[r2SCAN+rVV10] Al(NH3)2Br3 (C2/m): Al 3p PDOS per atom integrated over occupied states = 0.9, occupied Al 3p band centre relative to the VBM = -3.49 eV, N 2p PDOS per atom integrated over occupied states = 4.3, occupied N 2p band centre relative to the VBM = -6.47 eV, H 1s PDOS per atom integrated over occupied states = 0.5, occupied H 1s band centre relative to the VBM = -7.25 eV